{"formula": "Ta2PdS6", "sg": "C2/m", "case": "Te substituting for S (site 2 of 3), 1 in 18", "xc": "r²SCAN+D3(BJ)", "substitution energy [eV]": 1.2}
{"formula": "PtTe2", "sg": "#12", "case": "point defect Ga_Pt, 1 of 12 replaced", "xc": "MACE-MPA-0 (machine-learned potential)", "remark": "doubtful: it includes the strain energy of another functional's geometry", "substitution energy [eV]": 0.7}
{"formula": "GaIn6P5As2", "sg": "#8", "case": "point defect Sb_As (site 1 of 2), 1 of 6 replaced", "xc": "LDA", "remark": "doubtful: it includes the strain energy of another functional's geometry", "substitution energy [eV]": 0.6}
{"formula": "AlB2-type MgB2", "case": "point defect Ag_Mg, 1 of 24 replaced", "xc": "LDA", "remark": "doubtful: it includes the strain energy of another functional's geometry", "substitution energy [eV]": 1.7}